- c-Si, Cl at an interstitial site complexed with Se at a substitutional site (Cl(i)–Se(Si)), charge 0, spin 1/2, about Cs symmetry, nucleus: Si with 3 Si at 2.33 to 2.36 Å and 1 Se at 2.46 Å, with the most spin, mean of 2 alike: HSE06 (remark: probably depends on the cell's size; sensitive to the k-mesh; the isotropic part lacks core polarization) smallest-magnitude principal value of the ²⁹Si hyperfine tensor -0.64 MHz, ²⁹Si hyperfine parameter A2 (principal values ordered by magnitude) -0.72 MHz, silicon-29 hyperfine interaction along the principal axis of strongest coupling -19.5 MHz
- 4H-SiC (P6_3mc, No. 186), substitutional vanadium impurity at the Si site complexed with a substitutional Mg impurity at the Si site, 4H polytype, charge -2, spin 1/2, on the quasi-cubic site of Si and the quasi-cubic site of Si, about C1 symmetry, nucleus: Si with 4 C at 1.81 to 1.90 Å, 3.1 Å from the atom with the most spin: HSE06 (remark: the isotropic part lacks core polarization) smallest-magnitude principal value of the ²⁹Si hyperfine tensor -24.5 MHz, ²⁹Si hyperfine parameter A2 (principal values ordered by magnitude) -25.1 MHz, silicon-29 hyperfine interaction along the principal axis of strongest coupling -29.9 MHz